{"compound": "(110) face of silicon with every top atom singly terminated by hydrogen and a subsequent HF loading of 1.6 nm⁻²", "system": "recoil ejection of H from the surface, single trajectory, H bonded to 1 surface Si atom and 0.71 Å lower than the highest atom, given 4.434 eV of kinetic energy along the outward normal, 1.25 nm² supercell, T = 0 K", "method": "r2SCAN molecular dynamics", "rise in potential energy 1.88 fs into the simulation [eV]": 0.42, "rise in potential energy 3.95 fs into the simulation [eV]": 1.55, "rise in potential energy 6.54 fs into the simulation [eV]": 2.78, "rise in potential energy 10.15 fs into the simulation [eV]": 3.43, "rise in potential energy 14.98 fs into the simulation [eV]": 3.72, "rise in potential energy 22.2 fs into the simulation [eV]": 3.94}
{"compound": "α-cristobalite SiO2(101) with 4.9 OCH3 per nm²", "system": "recoil ejection of O from the surface, kick along the outward normal to the O atom, which has 2 O-Si bonds to the surface and lies 3.31 Å below the highest atom, 1.63 nm² cell at 0 K, one trajectory after a recoil of 12.02 eV", "method": "r2SCAN molecular dynamics", "rise in potential energy 4.59 fs into the simulation [eV]": 1.91, "rise in potential energy 9.95 fs into the simulation [eV]": 5.61, "rise in potential energy 17.44 fs into the simulation [eV]": 8.49, "rise in potential energy 26.44 fs into the simulation [eV]": 9.35, "rise in potential energy 39.94 fs into the simulation [eV]": 10.09, "rise in potential energy 56.44 fs into the simulation [eV]": 10.31}